First-principles data

DFT (r2SCAN) run on Al-doped GaP (F-43m, 7.7×10²⁰ cm⁻³, 3.12% of Ga sites substituted), periodically repeated neutral dopants, lattice constants fixed at the undoped r2SCAN values, no SOC (remark: not checked against measurements) finished: number of mobile carriers per dopant in the bands of the host = 0.00
TASK on r2SCAN geometries run on Y-doped GaN (P63mc, 1.39% of Ga sites substituted, 6.1×10²⁰ cm⁻³), periodically repeated neutral dopants, lattice constants fixed at the undoped r2SCAN values, no SOC (remark: not checked against measurements) finished: number of mobile carriers per dopant in the bands of the host = 0.00
HSE06 on r2SCAN geometries run on Sb-doped α-Ga2O3 (R-3c) with 6.25% of the Ga sites substituted (2.6×10²¹ cm⁻³), periodically repeated neutral dopants, lattice constants fixed at the undoped r2SCAN values, no SOC (remark: not checked against measurements; one dopant per cell can't show mixed charge states) finished: number of mobile carriers per dopant in the bands of the host = 0.00
DFT (r2SCAN) run on anatase TiO2 (I41/amd) with Hf on 1.56% of the Ti sites (4.6×10²⁰ cm⁻³), periodic array of neutral dopants, at the undoped r2SCAN lattice, no spin-orbit coupling (remark: not checked against measurements) finished: number of mobile carriers per dopant in the bands of the host = 0.00
LAK on r2SCAN geometries run on Se-substituted SnO2 (P42/mnm, 1.04% of the O sublattice, dopant concentration 5.7×10²⁰ cm⁻³), q = 0 dopants in a periodic supercell, undoped-host r2SCAN lattice parameters, site symmetry Cs, scalar-relativistic (remark: not checked against measurements; another form is close in energy, and other methods may prefer it) finished: number of mobile carriers per dopant in the bands of the host = 0.00
LAK on r2SCAN geometries run on P-doped InAs (F-43m, 5.6×10²⁰ cm⁻³, 3.12% of As sites substituted), periodic doping, neutral charge state, lattice vectors held at pristine r2SCAN+rVV10 values, SOC off (remark: not checked against measurements) finished: number of mobile carriers per dopant in the bands of the host = 0.00
TASK on r2SCAN geometries run on Tl-doped InP (F-43m, 6.1×10²⁰ cm⁻³, 3.12% of In sites substituted), periodic doping, neutral charge state, lattice vectors held at pristine r2SCAN+rVV10 values, SOC off (remark: not checked against measurements) finished: number of mobile carriers per dopant in the bands of the host = 0.00
LAK on r2SCAN+rVV10 geometries run on γ-InSe (R3m) with 3.12 at.% of the In sublattice occupied by Sn (5.3×10^20 cm^-3), bulk layered crystal, periodic array of neutral dopants, site beside 3 Se and 1 In (in its layer's upper half, along z), at the undoped r2SCAN+rVV10 lattice, site symmetry m, no spin-orbit coupling (remark: not checked against measurements; another form is close in energy, and other methods may prefer it; one dopant per cell can't show mixed charge states) finished: number of mobile carriers per dopant in the bands of the host = 0.00
HSE06 on r2SCAN geometries run on Ia-3 In2O3 with 9.5×10²⁰ As atoms/cm³ occupying 3.12% of the In positions, charge-neutral periodic doping, site bonded to 6 oxygen atoms, cell fixed to the undoped r2SCAN lattice, dopant site symmetry 1, no spin-orbit interaction (remark: not checked against measurements; another form is close in energy, and other methods may prefer it; one dopant per cell can't show mixed charge states) finished: number of mobile carriers per dopant in the bands of the host = 0.00
HSE06 on r2SCAN geometries run on 3C-SiC (F-43m) with Pb on 1.56% of the C sites (7.6×10²⁰ cm⁻³), periodic array of neutral dopants, at the undoped r2SCAN lattice, no spin-orbit coupling (remark: not checked against measurements) finished: number of mobile carriers per dopant in the bands of the host = 0.00, theoretical band gap Eg of the undoped host = 2.223 eV
HSE06 on r2SCAN geometries run on Sb_Mg-doped MgZnO2 (Pmc21) at 12.5% site fraction, 2.6×10²¹ Sb/cm³, ordered alloy, periodic neutral dopants, undoped r2SCAN lattice, site symmetry m, no SOC (remark: not checked against measurements; the host is distorted throughout the cell; another form is close in energy, and other methods may prefer it; one dopant per cell can't show mixed charge states) finished: number of mobile carriers per dopant in the bands of the host = 0.00
LAK on r2SCAN+rVV10 geometries run on 2H-MoTe2 (P63/mmc) with O on 6.25% of the Te sites (1.6×10²¹ cm⁻³), bulk layered crystal, periodic array of neutral dopants, at the undoped r2SCAN+rVV10 lattice, no spin-orbit coupling (remark: not checked against measurements) finished: number of mobile carriers per dopant in the bands of the host = 0.00
HSE06 on r2SCAN geometries run on Sb-doped GaN (P63mc, 2.78% of N sites substituted, 1.2×10²¹ cm⁻³), periodically repeated neutral dopants, lattice constants fixed at the undoped r2SCAN values, no SOC (remark: not checked against measurements) finished: number of mobile carriers per dopant in the bands of the host = 0.00, theoretical band gap Eg of the undoped host = 3.199 eV
TASK on r2SCAN geometries run on Mo_Mg-doped MgZnO2 (Pmc21) at 12.5% site fraction, 2.6×10²¹ Mo/cm³, ordered alloy, periodic array of neutral dopants, at the undoped r2SCAN lattice, site symmetry 1, no spin-orbit coupling (remark: not checked against measurements; the host is distorted throughout the cell; another form is close in energy, and other methods may prefer it; one dopant per cell can't show mixed charge states) finished: number of mobile carriers per dopant in the bands of the host = 0.00
TASK on r2SCAN geometries run on InAlP2 (P-4m2) with Ge on 6.25% of the Al sites (6.8×10²⁰ cm⁻³), ordered alloy, periodic array of neutral dopants, at the undoped r2SCAN lattice, no spin-orbit coupling (remark: not checked against measurements; one dopant per cell can't show mixed charge states) finished: number of mobile carriers per dopant in the bands of the host = 0.00
HSE06 on r2SCAN geometries run on Zn2SnO4 (P4122):Mo_Sn 12.5%, 1.5×10²¹ cm⁻³, periodically repeated neutral dopants, lattice constants fixed at the undoped r2SCAN values, no SOC (remark: not checked against measurements; one dopant per cell can't show mixed charge states) finished: number of mobile carriers per dopant in the bands of the host = 0.00
TASK on r2SCAN geometries run on C-doped AlN (P63mc, 6.25% of Al sites substituted, 3.0×10²¹ cm⁻³), q = 0 dopants in a periodic supercell, undoped-host r2SCAN lattice parameters, site symmetry Cs, scalar-relativistic (remark: not checked against measurements; one dopant per cell can't show mixed charge states) finished: number of mobile carriers per dopant in the bands of the host = 0.00
HSE06 on r2SCAN+rVV10 geometries run on 2H-stacked WSe2 (P63/mmc) in which ruthenium substitutes for 4.17% of the tungsten atoms (impurity density 6.7×10²⁰ cm⁻³), bulk layered crystal, periodic neutral dopants, undoped r2SCAN+rVV10 lattice, site symmetry mm2, no SOC (remark: not checked against measurements; another form is close in energy, and other methods may prefer it; one dopant per cell can't show mixed charge states) finished: number of mobile carriers per dopant in the bands of the host = 0.00